DFT results

| Crystal | Space group | Case | Method | Result |
|---|---|---|---|---|
| orthorhombic BiO<sub>4</sub>Pb<sub>2</sub>Tl | Pmn2<sub>1</sub>, orthorhombic | light: 405, lifetime: 1, gap: HSE06, bands: semilocal | a photovoltaic cell's simulation (drift-diffusion, with HSE06's gap and AMSET on r2SCAN's bands) | power conversion efficiency under 405 nm laser illumination 57.4 %; open-circuit voltage under 405 nm laser illumination 2.16 V; J<sub>sc</sub>/P<sub>in</sub> (405 nm laser) 318 mA/W; fill factor under 405 nm laser illumination 83 % |
| monoclinic ClI<sub>2</sub>Sb | P2<sub>1</sub>, monoclinic | - | a photovoltaic cell's simulation (drift-diffusion, with HSE06's gap and AMSET on r2SCAN's bands) | power conversion efficiency under 405 nm laser illumination 43.9 %; fill factor under 405 nm laser illumination 75 %; J<sub>sc</sub>/P<sub>in</sub> (405 nm laser) 304 mA/W; open-circuit voltage under 405 nm laser illumination 1.92 V |